DFT results

Formula & Theory & Remark & Result \\
\hline
C2/m AlNbO4(001) on P42/nmc ZrO2(101) & r2SCAN+rVV10 & - & W_sep 1.75 J/m^2; shortest interfacial contact distance 2.02 Å; interfacial dipole 0.345 eV \\
LaMg(100) [Pm-3m] grown on CaF2(111) [Fm-3m] & r2SCAN+rVV10 & this method failed a lab check: work of separation & W_sep 0.492 J/m^2 \\
Cu(001)/Sn-terminated 211 MAX-type Ti2SnC(0001) stack & r2SCAN+rVV10 & - & W_sep 2.52 J/m^2; metal–substrate work of adhesion Wa (not exceeding 2σ_metal) 2.52 J/m^2; wetting angle θ 75.5 degrees; interfacial distance 2.32 Å \\
NiSb(10-11) [P63/mmc] grown on CdSnP2(100) [I-42d] & r2SCAN+rVV10 & this method failed a lab check: work of separation & W_sep 1.64 J/m^2 \\
GeO2(110) [P42/mnm] grown on B6As(10-11) [R-3m] & r2SCAN+rVV10 & - & W_sep 1.78 J/m^2; shortest interfacial contact distance 1.43 Å; interfacial dipole 0.676 eV \\
Cu3NbSe4(110) [P-43m] grown on InP(110) [F-43m] & r2SCAN+rVV10 & - & W_sep 0.808 J/m^2; shortest interfacial contact distance 2.19 Å; interfacial dipole -0.173 eV \\
Pt(111)/wolframite-type ZnWO4(010) stack & r2SCAN+rVV10 & this method failed a lab check: a work of adhesion's change between two substrates & W_sep 0.820 J/m^2; metal–substrate work of adhesion Wa (not exceeding 2σ_metal) 0.817 J/m^2; wetting angle θ 128 degrees \\
RuP2(010) [Pnnm] grown on TiO2(110) [P42/mnm] & r2SCAN+rVV10 & - & W_sep 0.762 J/m^2; shortest interfacial contact distance 1.59 Å; interfacial dipole 0.155 eV \\
MoS2(0001) [R3m] grown on SnO2(100) [P42/mnm], lattice match 2 & r2SCAN+rVV10 & - & W_sep 0.322 J/m^2; shortest interfacial contact distance 3.02 Å; interfacial dipole -0.560 eV \\
CaHI(001) [P4/nmm] grown on CaSnO3(0001) [R-3] & r2SCAN+rVV10 & - & W_sep 0.268 J/m^2; shortest interfacial contact distance 3.29 Å; interfacial dipole 0.520 eV \\
NdHg(111) [Pm-3m] grown on HfO2(111) [Fm-3m] & r2SCAN+rVV10 & this method failed a lab check: work of separation & W_sep 0.999 J/m^2 \\
NdZn(110) [Pm-3m] grown on TiC(100) [Fm-3m] & r2SCAN+rVV10 & - & W_sep 2.44 J/m^2; shortest interfacial contact distance 2.05 Å; contact potential difference -1.27 eV \\
PtSe2(0001) [P-3m1] grown on Ag3AsS4(010) [Pmn21] & r2SCAN+rVV10 & this method failed a lab check: work of separation & W_sep 0.398 J/m^2 \\
MoTe2(0001) [P63/mmc] grown on RbLaO2(0001) [R-3m] & r2SCAN+rVV10 & - & W_sep 0.323 J/m^2; shortest interfacial contact distance 3.84 Å; interfacial dipole 2.69 eV \\
BaTiO3(100) [Amm2] grown on Ba3MgNb2O9(01-11) [P-3m1] & r2SCAN+rVV10 & - & W_sep 2.87 J/m^2; shortest interfacial contact distance 1.85 Å; interfacial dipole 2.98 eV \\
GeTe(111) [Fm-3m] grown on CaZnF4(112) [I41/a] & r2SCAN+rVV10 & - & W_sep 0.346 J/m^2; shortest interfacial contact distance 2.19 Å; interfacial dipole -0.166 eV \\
Mo3Te4(11-20) [R-3] grown on Sb2Se3(100) [Pnma] & r2SCAN+rVV10 & this method failed a lab check: work of separation & W_sep 0.186 J/m^2 \\
SrCaSi(001) [Pnma] grown on Si(100) [Fd-3m], lattice match 2 & r2SCAN+rVV10 & - & W_sep 1.96 J/m^2; shortest interfacial contact distance 2.38 Å; interfacial dipole -2.24 eV \\
Mo(110) [Im-3m] grown on Si3N4(10-10) [P31c] & r2SCAN+rVV10 & this method failed a lab check: work of separation & W_sep 3.63 J/m^2 \\
AuSn(0001) [P63/mmc] grown on Sb2AsS2(20-1) [C2/m] & r2SCAN+rVV10 & this method failed a lab check: work of separation & W_sep 0.304 J/m^2 \\
SrO2(001) [I4/mmm] grown on Al2O3(01-12) [R-3c] & r2SCAN+rVV10 & - & W_sep 1.60 J/m^2; shortest interfacial contact distance 1.95 Å; interfacial dipole -1.99 eV \\
Ge(100) [Fd-3m] grown on Pb2OClF(010) [Cmme] & r2SCAN+rVV10 & - & W_sep 0.758 J/m^2; shortest interfacial contact distance 2.40 Å; interfacial dipole 0.0194 eV \\
Pbam Bi2Al4O9(010) on F-43m GaAs(110) & r2SCAN+rVV10 & - & W_sep 0.449 J/m^2; shortest interfacial contact distance 1.92 Å; interfacial dipole -1.27 eV \\
Hf3Si2(100) [P4/mbm] grown on LaAsTe(001) [Pnma] & r2SCAN+rVV10 & this method failed a lab check: work of separation & W_sep 2.07 J/m^2 \\